First-principles data

Task: estimate the r2SCAN+rVV10 result for Mo3VSe8 (P-6m2) (600 K).
Answer: median heat-carrier speed in the most thermally conductive direction 2.5 km s⁻¹ and median lifetime of the phonons responsible for heat conduction along the easiest heat-flow direction 12 ps

Q: What does r2SCAN+SOC give for electrons in SrGe3S4 (Pm) (remark: The undoped crystal's own electrons and holes change the coefficient by 10 μV/K or more up to 10¹⁸ per cm³ at 900 K, and the second set's often at heavier doping and lower temperature too. Those values hang on the gap, and on giving electrons and holes the same relaxation time. r2SCAN usually makes a gap too narrow. HSE06 gives these bands a gap of 1.19 eV)?
A: The thermopower at 300 K for a doping level of 1e+18 cm⁻³ is -421 uV/K, the thermopower at 300 K for a doping level of 1e+19 cm⁻³ is -228 uV/K and the thermopower at 300 K for a doping level of 1e+20 cm⁻³ is -60 uV/K.

Q: What does HSE06+SOC give for n-type carriers in Rb2B12H12 (Fm-3)?
A: The thermopower at 900 K for a doping level of 1e+18 cm⁻³ is -565 uV/K, the thermopower at 900 K for a doping level of 1e+19 cm⁻³ is -368 uV/K and the thermopower at 900 K for a doping level of 1e+20 cm⁻³ is -181 uV/K.

Task: estimate the r2SCAN result for Lu5Y3O12 (I212121).
Answer: O a-axis RMS displacement at 298 K 0.073 angstrom, square root of the b-axis mean-square displacement of O at 298 K 0.073 angstrom and u_rms of O along c at 298 K 0.073 angstrom

Q: What does r2SCAN give for ordered Cd0.25Zn0.75Se (P-43m)?
A: The Fröhlich binding energy for holes is 28 meV and the binding energy Eb of the Frohlich electron polaron is 11 meV.

Task: estimate the r2SCAN result for LaPS (Pnma).
Answer: average vibrational frequency of the lanthanum atoms 117 cm^-1, average vibrational frequency of the phosphorus atoms 261 cm^-1 and average vibrational frequency of the sulfur atoms 224 cm^-1

Q: What does r2SCAN give for Y2Se2S (Cmcm)?
A: The static relative permittivity is 18.2.

Task: estimate the r2SCAN+U result for ZnNiPtO4 (Imma) (at 600 K).
Answer: 3rd-order/2nd-order force ratio in percent for thermal displacements with classical statistics 21, four-phonon scattering as a percentage of all scattering of heat-carrying phonons 10 and coherence contribution to lattice thermal conductivity in percent 3

Task: estimate the r2SCAN result for Y2BiF11 (Ibam) (remark: has imaginary modes; without LO-TO splitting).
Answer: highest Γ-point phonon frequency 619 cm^-1

Task: estimate the r2SCAN result for 4H-SiC.
Answer: electron-phonon contribution to the band gap temperature coefficient at 300 K (fixed lattice) -0.22 meV/K, band gap ZPR at fixed lattice parameters -203 meV and electron-phonon renormalization of the band gap at 300 K (fixed lattice) -234 meV

Q: What does r2SCAN+rVV10 give for C8H10O8P2U (P21/c)?
A: The mean onsite force constant of the uranium atoms is 774 N/m, the mean onsite force constant of the hydrogen atoms is 224 N/m, the mean onsite force constant of the carbon atoms is 771 N/m, the mean onsite force constant of the phosphorus atoms is 932 N/m and the mean onsite force constant of the oxygen atoms is 342 N/m.

Task: estimate the r2SCAN and r2SCAN+rVV10 result for SrIn2Se4 (Cccm).
Answer: high-frequency dielectric constant 6.13, lattice contribution to the permittivity ε_latt 4.63, refractive index 2.48, birefringence Δn 0.365, sub-gap reflectivity R 0.180 and electronic polarisability 30.6 Å³ per formula unit